Simulation summary

formula & space group & system & functional & calculated band gap [eV] \\
\hline
PbZnSe2 & P63mc & - & GW (G0W0@HSE06) & 1.41 \\
V5Cr4Zn(110) surface & P4/mmm & 4.1 Å thick film & HSE06 & 0.00 \\